A complex of a substitutional scandium impurity at the aluminum site and a substitutional calcium impurity at the aluminum site (ScAl–CaAl) in wurtzite AlN (charge -1, atom: N with 2 Al at 1.82 Å, 1 Sc at 2.00 Å and 1 Ca at 2.20 Å, 2.0 Å from the defect) was studied in r²SCAN, where its ground-state Bader charge of N equals -2.13 e and its shift in the QTAIM atomic charge of N from its value in the defect-free crystal equals 0.27 e.
A complex of a substitutional carbon impurity at the boron site and a substitutional carbon impurity at the boron site (CB–CB) in cubic BN in F-43m (charge 0, atom: N with 3 B at 1.48 to 1.49 Å, 2.3 Å from the defect) was studied in r²SCAN, where its ground-state Bader charge of N equals -2.17 e and its shift in the QTAIM atomic charge of N from its value in the defect-free crystal equals 0.02 e.
A surface N atom (bonded to H and 2 Si, and to W of the adsorbate; 0.7 Å below the adsorbate-free surface's top heavy atom) beside intact adsorbed WF6 on non-crystalline Si<sub>3</sub>N<sub>4</sub> with 4.3 F and 4.3 NH terminations per nm² (adsorption density 0.86 nm⁻²) was studied in r2SCAN on r2SCAN+rVV10 geometries (remark: one small patch, and a learned potential made the glass; the surface is metastable, as it has a lower form; at best metastable, as a reacted form is lower), where its ground-state Bader charge of N equals -1.85 e and its atoms-in-molecules (AIM) charge on N with the core vacancy present and its charge counted equals -1.54 e.
An N atom (in C12H29N3Ta; bonded to 2 C and Ta) of the adsorbed product of the step O-H* + Ta(NtBu)(NEt2)3 → O-Ta(NtBu)(NEt2)2* + HNEt2 on amorphous InGaZnO4 with 6.9 OH per nm² (coverage 0.86 per nm²) was studied in r2SCAN on r2SCAN+rVV10 geometries (remark: one small patch, and a learned potential made the glass; the surface is metastable, as it has a lower form; the product may have lower forms), where its ground-state Bader charge of N equals -1.24 e, its atoms-in-molecules (AIM) charge on N with the core vacancy present and its charge counted equals -1.19 e and its number of electrons gained by the adsorbate on core-hole formation from Bader analysis, which overestimates the charge transfer equals 0.20.
A surface N atom (bonded to 5 Ti, and to Ga of the adsorbate; 0.1 Å below the adsorbate-free surface's top heavy atom) beside the adsorbed product of the step GaMe3 → GaMe2* + Me* on bare (100) face of TiN (adsorption density 0.86 nm⁻²) was studied in r2SCAN on r2SCAN+rVV10 geometries (remark: the program warned about the relaxation's electronic state; the product may have lower forms), where its ground-state Bader charge of N equals -1.75 e and its atoms-in-molecules (AIM) charge on N with the core vacancy present and its charge counted equals -1.48 e.
An N atom (in C16H41N4Ta; bonded to C and Ta) of reacted Ta(NtBu)(NEt2)3 (turned into C16H41N4Ta (with H2 from the slab, on O)) on amorphous Al<sub>2</sub>O<sub>3</sub> with 7.2 OH groups/nm² (adsorption density 0.45 nm⁻²) was studied in r2SCAN on r2SCAN+rVV10 geometries (remark: one small patch, and a learned potential made the glass; the surface is metastable, as it has a lower form; other products may be lower), where its ground-state Bader charge of N equals -1.25 e, its atoms-in-molecules (AIM) charge on N with the core vacancy present and its charge counted equals -1.14 e and its number of electrons gained by the adsorbate on core-hole formation from Bader analysis, which overestimates the charge transfer equals 0.16.
An N atom (in C4H12HfN2; bonded to 2 C and Hf) of the adsorbed product of the step O-H* + O-Hf(NMe2)3* → (O)2Hf(NMe2)2* + HNMe2 (earlier: Hf(NMe2)4 binds at O-H and loses NMe2 as HNMe2) on hydroxylated monoclinic HfO2(001), with 7.6 bridging OH per nm² (coverage 0.95 per nm²) was studied in r2SCAN on r2SCAN+rVV10 geometries (remark: the product may have lower forms), where its ground-state Bader charge of N equals -1.32 e, its atoms-in-molecules (AIM) charge on N with the core vacancy present and its charge counted equals -1.20 e and its number of electrons gained by the adsorbate on core-hole formation from Bader analysis, which overestimates the charge transfer equals 0.22.
An N atom (bonded to 5 Cu of the surface) of adsorbed atomic N on clean (100) surface of copper (adsorption density 0.99 nm⁻²) was studied in r2SCAN on r2SCAN+rVV10 geometries, where its ground-state Bader charge of N equals -1.13 e, its atoms-in-molecules (AIM) charge on N with the core vacancy present and its charge counted equals -1.14 e and its number of electrons gained by the adsorbate on core-hole formation from Bader analysis, which overestimates the charge transfer equals 1.01.
Within r2SCAN on r2SCAN+rVV10 geometries, an N atom (bonded to 2 C and Si, and to Pd of the surface) of intact adsorbed SiMe3(NMe2) on bare Pd(111) (coverage 0.95 per nm²) is found to have a ground-state Bader charge of N of -1.38 e, an atoms-in-molecules (AIM) charge on N with the core vacancy present and its charge counted of -1.28 e and a number of electrons gained by the adsorbate on core-hole formation from Bader analysis, which overestimates the charge transfer of 0.45.
An N atom (bonded to 2 C and Sn; one of 2 alike) of intact adsorbed Sn(NMe2)4 on bare GaAs(110) (coverage 0.74 per nm²) was studied in r2SCAN on r2SCAN+rVV10 geometries (remark: partly dissociated, with a bond stretched by over 18%), where its ground-state Bader charge of N equals -1.29 e, its atoms-in-molecules (AIM) charge on N with the core vacancy present and its charge counted equals -1.21 e, its number of electrons gained by the adsorbate on core-hole formation from Bader analysis, which overestimates the charge transfer equals 0.33 and its spread of initial-state N 1s binding-energy shifts over like sites (maximum minus minimum) equals 0.23 eV.
An N atom (bonded to 2 C and Zr) of intact adsorbed ZrCp(NMe2)3 on clean (100) surface of germanium with p(2×2) ordering of buckled dimers (adsorption density 0.78 nm⁻²) was studied in r2SCAN on r2SCAN+rVV10 geometries (remark: less sure, as electrons probably drifted into a level that the hole pulls down), where its atoms-in-molecules (AIM) charge on N with the core vacancy present and its charge counted equals -1.21 e and its number of electrons gained by the adsorbate on core-hole formation from Bader analysis, which overestimates the charge transfer equals 0.28.
An N atom (in H3N2; bonded to 2 H and N; accepting an H bond from N, donating an H bond to N) of the adsorbed product of the step NH2* + N2H4 → NHNH2* + NH3 on GaN(10-10) slab with each top Ga terminated by a single NH<sub>2</sub> and each top N by a single H (adsorption density 1.01 nm⁻²) was studied in r2SCAN on r2SCAN+rVV10 geometries (remark: the product may have lower forms), where its ground-state Bader charge of N equals -0.86 e, its atoms-in-molecules (AIM) charge on N with the core vacancy present and its charge counted equals -0.95 e and its number of electrons gained by the adsorbate on core-hole formation from Bader analysis, which overestimates the charge transfer equals 0.26.
A complex of the yttrium vacancy and a substitutional nitrogen impurity at the oxygen site (VY–NO) in bixbyite Y<sub>2</sub>O<sub>3</sub> (charge +2, on the Y site with 6 O at 2.25 to 2.33 Å, atom: N with 2 O at 1.27 Å and 2 Y at 3.10 to 3.13 Å, part of the defect) was studied in r²SCAN, where its ground-state Bader charge of N equals 0.57 e.
Within r2SCAN on r2SCAN+rVV10 geometries, an N atom (bonded to 2 C and Hf, and to Ta of the surface; N-C 1.47 Å, N-Hf 2.29 Å, N-surface Ta 2.30 Å; one of 2 alike) of intact adsorbed Hf(NMe2)4 on bare cubic TaN(100), distorted (coverage 0.65 per nm²) (remark: the thin slab distorts; the surface is metastable, as it has a lower form) is found to have a ground-state Bader charge of N of -1.28 e.